Computed values

1. TiZr2O4 (Fmmm): r²SCAN+rVV10 (remark: doubtful) extinction coefficient κ (λ = 589 nm) 3.643